Calculated properties

## Si(111) capped by a monolayer of H, one on each topmost Si, etch step (*Si)GeI3 + I2(g) → *SiI + GeI4(g) (I2 breaking the last Ge-Si back bond), surface area of 1.15 nm² per cell
HSE06-D3(BJ)//r2SCAN+rVV10 results
remark: not checked against measurements; crowded by its periodic images
adsorption energy before reaction (negative if bound): -0.75 eV

## α-cristobalite SiO2(101) with 4.9 single silanols per nm², reaction O-SiH2(NEt2)* + NH2 → O-SiH(NEt2)* + NH3 (hydrogen abstraction by a radical; following O-H* + SiH2(NEt2)2 → O-SiH2(NEt2)* + HNEt2; the grafted Si is bonded to one O of the surface), 1.63 nm² cell
HSE06-D3(BJ)//r2SCAN+rVV10 with a CCSD(T) cluster correction results
remark: not checked against measurements; no other adsorption site was searched
adsorption energy before reaction (negative if bound): -0.35 eV

## Si(001)-(2×1):H surface, apart from the reacting sites, reaction BH3(g) → BH2* + H* (dissociative adsorption) at the two atoms of one dimer (bare Ge and bare Ge), A = 2.36 nm² per surface cell
HSE06-D3(BJ)//r2SCAN+rVV10 results
remark: not checked against measurements
adsorption energy before reaction (negative if bound): -1.65 eV
reaction energy (from the separated reactants to the product): -1.81 eV